Computed values

Within PBEsol on HSE06 geometries, a substitutional In impurity at the Hf site adjacent to a substitutional La impurity at the Hf site in monoclinic HfO2 (P21/c) (charge -1, spin 1/2, about C1 symmetry, nucleus: In with 6 O at 2.08 to 2.26 Å, part of the defect, 2.69 Å from the atom with the most spin) (remark: this charge is never the stable one; the isotropic part lacks core polarization) is found to have an isotropic part of the ¹¹⁵In hyperfine interaction of -59.0 MHz and a ¹¹⁵In dipolar hyperfine coupling T (A∥ = A_iso + 2T) of -0.96 MHz.

Within transition-state theory on HSE06-D3(BJ)//r2SCAN+rVV10 with a CCSD(T) cluster correction, the etch step (*O)3SiF + HCl(g) + H2O(g) → (*O)2SiClF + *OH + H2O(g) (HCl breaking the Si-O back bond, with H2O as the proton's relay) on α-cristobalite SiO2(101) with 4.9 single silanols per nm² (1.63 nm² cell) (remark: r2SCAN+rVV10 missed its lab check on barriers; a higher saddle may lie on the way; a proton is already shared or passed in the adsorbed state; the products lie above the transition state; this method's largest rise lies between other states) is found to have a log10 of the rate constant in s⁻¹ for reaction from the adsorbed state at 25 °C of -18.4 and a log10 of the rate constant in s⁻¹ for reaction from the adsorbed state at 250 °C of -4.5.